Calculated properties

With RPBE//rev-vdW-DF2, we obtain for CH3CCHC(CH2)O adsorbed on Al-terminated Ni2Al3(10-11) (remark: the same calculation in rev-vdW-DF2 missed its lab check) a ΔE_form with CH4, H2O and H2 gases as the energy reference of 5.15 eV.
Calculations on SiH3 on acac-precovered Ir(211) (1.6 acac/nm²) (1.82 nm² cell, acac: acetylacetonate) with r2SCAN+rVV10//rev-vdW-DF2 (remark: the same calculation in rev-vdW-DF2 missed its lab check on clean surfaces; a bond is so stretched that an adsorbate may be little more than its pieces; the layer rearranges into a higher form than its reference, and a lower one may exist; an adsorbed state may be short-lived; the layer has a lower arrangement that the search missed; the search may have missed a lower arrangement of the layer) yield an E_form using SiH4 gas and H2 gas as references of -2.41 eV.
With r2SCAN+rVV10//rev-vdW-DF2, we obtain for Al(N(CH3)2)(Me-amd) adsorbed on Al/Cu-terminated θ-CuAl2(101) (Me-amd: N,N'-dimethylacetamidinate) (remark: the same calculation in rev-vdW-DF2 missed its lab check) an energy of formation from Al(s), CH4(g), NH3(g) and H2(g) of 3.78 eV.
With RPBE//rev-vdW-DF2, we obtain for CH2NC adsorbed on Al/Ru-terminated RuAl(110) (remark: the same calculation in rev-vdW-DF2 missed its lab check) a ΔE_form with CH4, NH3 and H2 gases as the energy reference of 3.55 eV.
With HSE06 (relaxed in HSE06), we obtain for a single absorbed water molecule (intact H₂O or 2 OH) in bulk amorphous Ga-Zn oxide, Ga:Zn = 1:1 (at a site beside a void where it rests at charge 0 as two hydroxyls, with O bonded to Ga at 1.92 Å, Zn at 2.12 Å, and O bonded to Zn at 2.07 Å, Zn at 2.13 Å, Zn at 2.20 Å, Fermi level at the conduction band minimum, against water vapour) (remark: a learned potential made the glass; not checked against measurements, and a related check on crystals missed; without dispersion; one site in one model; includes a lasting rearrangement of the glass) a formation energy in charge state 0 of -1.22 eV.
With r²SCAN, we obtain for hydrogen interstitial close to the amorphous ZrO2/amorphous Al2O3 interface (0.3 Å into the amorphous Al2O3 from interface 2, bonded to 1 O at charge +1, bonded to 2 Zr at charge -1, Fermi level at the VBM of amorphous ZrO2, against H2 molecules) (remark: one site in one model; not checked against measurements) a defect formation energy in charge state +1 of -2.11 eV and a defect formation energy in charge state -1 of 3.42 eV.
Calculations on Hf on Si's site near the interface of monoclinic HfO2(001) on amorphous SiO2 (2.6 Å into the amorphous SiO2 from interface 2, at a site bonded to 4 O, Fermi level at the VBM of monoclinic HfO2, against hcp Hf and Si) with HISS (remark: one site in one model; includes a wider rearrangement of the stack; its depth differs with its charge; a hybrid's energy for a metal is a doubtful reference; not checked against measurements) yield a defect formation energy in charge state +2 of -4.63 eV.
Calculations on interstitial H near the β-Ga2O3(-201)/a-SiO2 interface (1.6 Å into the amorphous SiO2 from interface 2, bonded to 1 O at charge +1, bonded to 1 Ga at charge -1, Fermi level at the VBM of β-Ga2O3, against H2 molecules) with r²SCAN (remark: one site in one model; not checked against measurements) yield a defect formation energy in charge state -1 of 3.03 eV.
With HISS, we obtain for a Ga vacancy near the interface of pseudomorphic Al0.5Ga0.5N on GaN(0001) (6.2 Å into the GaN from interface 1, the Ga face, (0001), of GaN against Al0.5Ga0.5N, at a site bonded to 4 N, Fermi level at the VBM of GaN, against α-Ga) (remark: one site in one model; a hybrid's energy for a metal is a doubtful reference; not checked against measurements) a defect formation energy in charge state 0 of 7.96 eV, a defect formation energy in charge state -1 of 9.76 eV, a defect formation energy in charge state -2 of 12.04 eV and a defect formation energy in charge state -3 of 14.74 eV.
Calculations on substitutional magnesium (Mg_In) near the interface in an amorphous HfO2-on-In3GaZn2O8 stack, both layers amorphous (1.1 Å into the amorphous In3GaZn2O8 from interface 2, at a site bonded to 6 O, Fermi level at the VBM of amorphous In3GaZn2O8, against hcp Mg and tetragonal In) with HSE06 (remark: one site in one model; not converged with the cell's size; a hybrid's energy for a metal is a doubtful reference; not checked against measurements) yield a defect formation energy in charge state +1 of -2.32 eV and a defect formation energy in charge state 0 of -0.56 eV.
With r²SCAN, we obtain for substitutional F at the O site in low-density amorphous InGaZnO4 (ρ = 5.53 g/cm³) (at an O site originally bonded to Ga at 1.90 Å, Zn at 2.02 Å, In at 2.11 Å, Zn at 2.12 Å, Fermi level at the conduction band minimum, against ½F2 and ½O2) (remark: a learned potential made the glass; not checked against measurements; one site in one model; it settled at another place or with other bonds) a formation energy in charge state +1 of -1.28 eV.
Calculations on interstitial O near the interface of amorphous HfO2 on amorphous InGa3Zn2O8 (0.1 Å into the amorphous HfO2 from interface 2, bonded to 1 Hf + 2 O at charge +2, bonded to 2 Hf + 1 In at charge -2, Fermi level at the VBM of amorphous InGa3Zn2O8, against O2 molecules) with HISS (remark: one site in one model; not checked against measurements) yield a defect formation energy in charge state +2 of -1.85 eV, a defect formation energy in charge state +1 of -0.67 eV, a defect formation energy in charge state 0 of 0.50 eV and a defect formation energy in charge state -1 of 3.41 eV.